Computed values

DFT-PBEsol gives Ga substituting for Al (site 2 of 2) in In4Al2N5P (Cm) (1 in 4) a unit-cell parameter a of 18.36 angstrom, a unit-cell edge length b of 3.420 angstrom, a unit-cell edge length c of 5.777 angstrom, an average distance from the dopant site to its 3 nearest neighbors of 2.017 angstrom and a relative change in volume per atom of 0.572 %.